First-principles data

formula, symmetry, system, functional, remark, result
SiC, P63mc, "P on C's site at the Si core of the basal 30° Shockley partial, 4H polytype, Burgers vector 1/3⟨1-100⟩, line along ⟨11-20⟩, glide plane (0001), core structure: glide set, with its core atoms paired along the line, one defect per 12.3 Å of line", dielectric-dependent r2SCAN hybrid on r2SCAN geometries, the same calculation in r2SCAN missed its lab check in Si, "defect–dislocation interaction energy at defect charge q = +1, with attraction counted as positive 1.01 eV"
Si, #227, "Co_i at the undissociated 60° dislocation core, Burgers vector 1/2⟨110⟩, line along ⟨110⟩, glide plane (111), core structure: glide set, with a 5/7 ring and its core atoms paired along the line, one defect per 15.4 Å of line", r2SCAN, this method missed its lab check, "defect–dislocation binding energy at EF = EV + 0.21 eV, positive for attraction 0.38 eV; defect–dislocation binding energy at EF = EV + 0.34 eV, positive for attraction 0.51 eV"
GaAs, F-43m, "interstitial F at the Ga core of the 30° Shockley partial, Burgers vector 1/6⟨112⟩, line along ⟨110⟩, glide plane (111), core structure: glide set, with its core atoms paired along the line, one defect per 16.0 Å of line", r2SCAN, "this method missed its lab check in Si; includes the potential of a charged line, which depends on the cell", "defect–dislocation binding energy at EF = EV + 0.18 eV, positive for attraction 2.25 eV; defect–dislocation binding energy at EF = EV + 0.88 eV, positive for attraction 0.85 eV"